DFT results

[r2SCAN meta-GGA] Ir₂Nd₅O₁₂ in C2/m, No. 12 (remark: 4f levels left out): calculated band gap = 0.3 eV
[DFT (PBEsol)] Pd₂W in Immm, No. 71: formation energy = -0.1 eV per atom
[HSEsol] CuAu-type As₂GaIn: static εr = 14
[r2SCAN meta-GGA] GaGe₂Ru₃ in P-3m1, No. 164: phonon-limited resistivity at 300 K along the most conductive direction (r2SCAN) = 8.49 μΩ cm, r2SCAN electrical resistivity anisotropy ratio (max/min) = 1.15, phonon-limited resistivity at 77 K from the Ziman formula (r2SCAN) = 1.68 μΩ cm, r2SCAN phonon-limited TCR at 300 K = 0.352 % per K, τ_Drude (300 K, r2SCAN) = 12.6 fs, unscreened plasma frequency ωp from the r²SCAN functional = 6.61 eV
[HSEsol] ZnTaO3 in P-31m: formation energy = -2.3 eV per atom
[Boltzmann equation in PET-MAD, on a structure that the potential relaxed and DFT didn't] BeSe₄Zn₃ in I-42m, No. 121, temperature: 300: MLIP-BTE ⟨κ_lat⟩ at 300 K = 16.54 W/mK, lattice thermal conductivity along the most conductive direction at 300 K from the Boltzmann transport equation with a machine-learned potential = 17.06 W/mK, phonon thermal conductivity κph in the direction where it is lowest, from the Boltzmann equation with an ML potential at 300 K = 15.51 W/mK, ratio of largest to smallest principal lattice thermal conductivity at 300 K from the phonon Boltzmann equation with a machine-learnt potential = 1.10, κL,avg (300 K, isotopically pure, BTE, MLIP) = 17.72 W/mK, average phonon linewidth-to-frequency ratio at 300 K from the Boltzmann transport equation with a machine-learned interatomic potential = 0.63 %
[r2SCAN with the gap of HSE06, with independent particles] potassium tellurate(IV) in P-3, No. 147: imaginary part of the film's refractive index at 365 nm = 0.00, film refractive index at 365 nm = 1.82
[r2SCAN+rVV10] Bi₄Pb₇Se₁₃ in C2/m, No. 12: formation energy = -0.6 eV per atom
[r2SCAN meta-GGA] AuPd₂ in Immm, No. 71: density = 14.38 g cm⁻³, energy above the lowest-energy combination of other phases = 13 meV/atom, atomization energy per atom = 3.94 eV per atom, DOS at the Fermi level = 1.10 per eV per atom
[HSE06 hybrid DFT] Ca₂FeNbO₆ in P2₁/c, No. 14: calculated band gap = 3.5 eV
[TASK] Sc4TeS5 in C2/m: calculated TASK lowest direct band gap minus fundamental band gap = 0.00 eV
[r2SCAN meta-GGA] Sc2BiSe in P63/mmc, (10-11) surface: surface energy σ = 0.7 J m-2
[r2SCAN meta-GGA] Ti4MoSe4 in I4/m: formation energy = -1.1 eV per atom
[ensemble Monte Carlo (on r2SCAN's valleys corrected by HSE06)] chalcopyrite cadmium silicon diarsenide: electron drift velocity reduction from E_peak to 2E_peak = 17 %, peak electron drift velocity = 1.44 10⁷ cm/s, electric field to reach 90% of the maximum electron drift velocity = 4.1 kV/cm, electron drift mobility in the field direction from Monte Carlo simulation = 4000 cm²/Vs, average electron energy at 100 kV/cm = 0.534 eV, average electron transit velocity for the first 50 nm traveled in a 100 kV/cm field = 3.82 10⁷ cm/s
[r2SCAN+rVV10] SbTe₂ in P-3m1, No. 164: density = 6.56 g cm⁻³, energy above the lowest-energy combination of other phases = 64 meV/atom, atomization energy per atom = 2.64 eV per atom, DOS at the Fermi level = 0.678 per eV per atom
[r2SCAN+U] ClCu₆GdO₈ in Fm-3m, No. 225: shear modulus G = 53 GPa, modulus of elasticity = 143 GPa
[r2SCAN meta-GGA] γ-magnesium orthogermanate: density = 4.39 g cm⁻³, energy above the lowest-energy combination of other phases = -18 meV/atom, atomization energy per atom = 5.23 eV per atom; vs experimental value: density = 4.389 g/cm³ (spinel, single crystal, 298 K)
[r2SCAN+rVV10] Be₂CuGaSe₄ in I-4, No. 82, (102) face: surface energy σ = 0.6 J m-2
[Boltzmann equation in r2SCAN+rVV10] CuInSTe in I2₁2₁2₁, No. 24: Wigner coherence term as a fraction of the total lattice thermal conductivity at 300 K (r2SCAN, Boltzmann transport) = 1.45 %, κL,max/κL,min (r2SCAN+vdW, 300 K) = 1.33, lattice thermal conductivity along the least conductive direction at 300 K (dispersion-corrected r2SCAN) = 4.57 W/mK, mean phonon Γ/ω (r2SCAN+vdW, 300 K) = 1.9 %, mean κ_lat at T = 300 K obtained by solving the phonon Boltzmann equation with r2SCAN force constants = 5.48 W/mK
[r2SCAN+rVV10] Be₄SSe₃ in P-4m2, No. 115: atomic volume = 16 Å³/atom
[HSE06+D3] ILaTl in P4/nmm, No. 129: density = 8.52 g cm⁻³, energy above the lowest-energy combination of other phases = 116 meV/atom
[Eliashberg theory (on r2SCAN's linear response, with PBEsol's spin-orbit correction)] Au₂PdY in Pmmn, No. 59: Sommerfeld coefficient γ (r2SCAN, SOC-corrected where applicable) = 4.18 mJ/(mol K²), Tc (anisotropic Eliashberg, r2SCAN, any SOC correction included) = 0.0 K, electron-phonon coupling strength = 0.26, isotropic Eliashberg Tc = 0.0 K, r2SCAN λ⟨ω²⟩ with spin-orbit correction where applied = 44 meV², logarithmic average phonon frequency ω_log in r2SCAN, including any spin-orbit correction = 10.9 meV
[HSE06 hybrid DFT] LaGaSe2 in R-3m: formation energy = -1.4 eV per atom
[PBEsol, with HSE06's band energies] CdMgSe₂ in P-4m2, No. 115: μ(m*_DOS/m0)^(3/2) for electrons = 27 cm²/Vs, electron mobility along the c axis of a tetragonal, trigonal or hexagonal crystal = 360 cm²/Vs